Computed values

## orthorhombic Ge2N2O (010) (space group Cmc21), 8.7 Å film
GGA-PBEsol results
electron affinity (EA): 4.9 eV

## B27 FeB (010), 8.8 Å film
GGA-PBE results
net magnetization: 0.6 Bohr magnetons per atom

## hexagonal ordered ZnS0.5Se0.5 (10-10) (space group P63mc), 10.3 Å film
r²SCAN results
computed minimum direct band gap: 1.838 eV

## B20 CoSi (001), 8.8 Å film
DFT-LDA results
electron work function: 4.7 eV
expt.: CoSi (P213): work function 4.87 eV (polycrystal)